Simulation summary

| compound | symmetry | system | theory | remark | isotropic ²⁷Al HFCC [MHz] | b(²⁷Al) = (A∥ − A_iso)/2 [MHz] |
|---|---|---|---|---|---|---|
| α-aluminum(III) oxide | R-3c | F(O)–La(Al) center, charge 0, spin 1/2, about C1 symmetry, nucleus: Al with 5 O at 1.81 to 2.03 Å, with the most spin | r²SCAN on HSE06 geometries | this charge is never the stable one; the isotropic part lacks core polarization | 665 | 30.7 |
| wurtzite AlN | P63mc | Ge on Al's site next to Ti on Al's site, charge -1, spin 1/2, about Cs symmetry, nucleus: Al with 4 N at 1.83 to 1.91 Å, 3.29 Å from the atom with the most spin, mean of 2 alike | DD-PBE0 on HSE06 geometries | the isotropic part lacks core polarization | 8.34 | 0.76 |